DFT results

Q: What does HSE06 give for a Ge dangling bond (backed by two Si and one Ge) with N in place of the Ge near the interface of SiO2 on relaxed Si0.5Ge0.5(001) (1.4 Å into the Si0.5Ge0.5 from interface 1) (remark: one site in one model; one charge is only metastable; includes a wider rearrangement of the stack; this method missed its lab check)?
A: The transition level above valence band of Si0.5Ge0.5 (+2/+1) is -0.39 eV, the transition level above valence band of Si0.5Ge0.5 (+2/0) is -0.85 eV and the transition level above valence band of Si0.5Ge0.5 (+1/0) is -1.30 eV.